At the PBEsol level, rhombohedral ordered Mg0.2Cd0.8S (R3m) (remark: doubtful) shows a static dielectric constant of 9.1.

At the PBEsol level, cubic RhNbGe (F-43m) (+1.5% uniaxial strain along [110], other dimensions held) (remark: doubtful) shows a static dielectric constant of 31.8.

At the r²SCAN level, tetragonal V2YLaO8 (I-4m2) shows a static dielectric constant of 12.0.

At the r²SCAN level, monoclinic ordered MgS0.25Te0.75 (Cm) (+1% biaxial strain in the (001) plane) shows a static dielectric constant of 7.4.

At the r²SCAN level, orthorhombic InAlMgS4 (P222) shows a static dielectric constant of 7.6.

According to PBEsol, tetragonal AlScCu2Se4 (I-42m) (+1% biaxial strain in the (001) plane) (remark: doubtful) has a static dielectric constant of 11.4.

At the r²SCAN level, trigonal InSiO3 (P-31m) shows a static dielectric constant of 7.5.

According to PBEsol, BaCa3Se4 (P4/mmm) (at 6 GPa) has a static dielectric constant of 13.5.

According to PBEsol, cubic AlPtTa (F-43m) (remark: doubtful) has a static dielectric constant of 29.8.

According to r²SCAN, rhombohedral SrBaCsO6I (R3) (remark: doubtful) has a static dielectric constant of 11.2.

At the r²SCAN level, trigonal In2SiGeO6 (P31m) shows a static dielectric constant of 8.1.

According to r²SCAN, monoclinic PdBaS2O6 (C2/c) (on the lattice of BaPdSe2O6) has a static dielectric constant of 8.6.

At the PBEsol level, triclinic CaBaSeS (P1) shows a static dielectric constant of 13.6.

At the PBEsol level, tetragonal AgScS2 (P-421m) (remark: doubtful) shows a static dielectric constant of 27.9.

At the PBEsol+D3(BJ) level, cubic Zn3BeTe4 (P-43m) (+0.75% biaxial strain in the (111) plane) shows a static dielectric constant of 10.5.

At the r2SCAN+D3(BJ)-ATM level, tetragonal AlInSrSe4 (P4/nbm) shows a static dielectric constant of 9.2.

According to PBEsol, monoclinic ScYO4 (Cm) has a static dielectric constant of 13.3.

According to PBEsol, monoclinic AuYSe2 (C2/m) has a static dielectric constant of 11.3.

At the r²SCAN level, monoclinic Ga3AlSr2S4Se4 (Pm) shows a static dielectric constant of 9.2.

According to PBEsol, SrAl2S4 (I422) (-0.8% biaxial strain in the (110) plane) has a static dielectric constant of 9.3.

Experimentally, KN3 (I4/mcm) has a static permittivity of 6.9. According to PBEsol, rhombohedral KN3 (R-3m) has a static dielectric constant of 4.4.

At the PBEsol level, triclinic HfAg2BaSe3S (P1) shows a static dielectric constant of 13.9.

According to r²SCAN, orthorhombic Zn2Cd2S3Se (Cmm2) (+2.4% uniaxial strain along [010]) has a static dielectric constant of 9.4.

According to r²SCAN, LaBiAl2O6 (R3) (+3% biaxial strain in the (0001) plane, other dimensions held) has a static dielectric constant of 80.5.